DFT results

orthorhombic MnFe2Co (010) (Imm2), t_film = 4.0 Å / MEAM (force field) / surface energy: 2.0 J/m2